First-principles data

When a Si atom (in C3H9Si; bonded to 3 C, and to O of the surface) of reacted SiMe3Cl (split into C3H9Si (on O) and Cl (on Hf)) on hydroxylated monoclinic HfO2(001), with 7.6 bridging OH per nm² (coverage 0.95 per nm²) is calculated with HSE06 ΔSCF on r2SCAN+rVV10 geometries (remark: not checked against measurements; other products may be lower), the Si 2p3/2 core-level shift with respect to Si bound to 3 C and Cl in gaseous trimethylchlorosilane is -1.01 eV.
When a Si atom (bonded to 3 H and N, and to O of the surface) of intact adsorbed trisilylamine on clean α-Al2O3(0001) slab (surface coverage 0.73 nm⁻²) is calculated with PBEsol ΔSCF on r2SCAN+rVV10 geometries (remark: not checked against measurements; at best metastable, as a reacted form is lower), the ΔBE(Si 2p3/2) vs. Si bonded to 3 H and N in SiH3(NSi2H6)(g) is -0.24 eV.
When a Si atom (in a molecule with no bond to the surface; bonded to 2 N and 2 C) of intact adsorbed SiMe2(NMe2)2 on α-cristobalite SiO2(101) with 4.9 single silanols per nm² (coverage 0.61 per nm²) is calculated with PBEsol ΔSCF on r2SCAN+rVV10 geometries (remark: not checked against measurements), the Si 2p3/2 XPS peak shift in binding energy, referenced to the Si site bonded to 2 N and 2 C in SiMe2(NMe2)2 gas is 0.50 eV.
When a Si atom (in C3H9Si; bonded to 3 C, and to O of the surface) of reacted SiHMe3 (split into C3H9Si (on O) and H (on O)) on (2×2) phase of fcc-site O on Ir(111) at 1/4 ML coverage (surface coverage 0.98 nm⁻²) is calculated with RPBE ΔSCF on r2SCAN+rVV10 geometries (remark: not checked against measurements; other products may be lower), the core-level Si 2p3/2 binding-energy shift (relative to Si bonded to H and 3 C in gaseous SiHMe3, after adding the adsorbate-free surface's work function) is 0.38 eV.
When a Si atom (in Cl3Si; bonded to 3 Cl, and to N of the surface) of reacted SiCl4 (split into Cl3Si (on N and Si) and Cl (on Si)) on bare (0001)-oriented β-Si3N4 surface (surface coverage 0.67 nm⁻²) is calculated with PBEsol ΔSCF on r2SCAN+rVV10 geometries (remark: not checked against measurements; the surface is metastable, as it has a lower form; other products may be lower), the XPS chemical shift of Si 2p3/2 vs. Si bonded to 4 Cl in SiCl4(g) is -0.95 eV.
When a Si atom (in SiH3; bonded to 3 H, and to Si of the surface; one of 2 alike) of reacted Si2H6 (split into 2 × SiH3 (on Si)) on clean Si(100)-p(2×2) with buckled dimers (surface coverage 0.85 nm⁻²) is calculated with HSE06 ΔSCF on r2SCAN+rVV10 geometries (remark: not checked against measurements; other products may be lower), the ΔE_B(Si 2p3/2) relative to Si coordinated by 3 H and one Si in Si2H6 gas is -1.66 eV.
We ran RPBE ΔSCF on r2SCAN+rVV10 geometries on a Si atom (bonded to 3 C and Cl) of intact adsorbed SiMe3Cl on bare Ru(0001) (coverage 0.99 per nm²) (remark: not checked against measurements; at best metastable, as a reacted form is lower) and found that its ΔBE(Si 2p3/2) vs. Si bonded to 3 C and Cl in Me3SiCl(g) after adding Φ of the adsorbate-free surface is -0.74 eV.